Calculated properties

Calculations on C on O's site next to Hf on Ga's site in beta-Ga2O3 (C2/m) (charge -1, at a 6-fold site of Ga and a 4-fold site of O, C1 symmetry) with HSE06 at r2SCAN's lattice yield a mean distance from C to 2 Ga neighbours (for the defect's C) of 1.889 Å.